HSE06@PBE gives HgAsNI2 (Amm2) a computed band gap of 1.9 eV.
r2SCAN gives Sr$_{3}$RbAsSe$_{2}$ (P4/mmm, No. 123) (-1% biaxial strain parallel to (001)) a lattice constant a of 6.434 Å, a c-axis length of 6.165 Å, a crystallographic density D$_{x}$ of 3.781 g/cm³, a mean nearest-neighbour (NN) spacing of 3.102 Å, a shortest As–X distance (X in the first shell) of 3.082 Å and a largest As–ligand distance in the first coordination shell of 3.217 Å.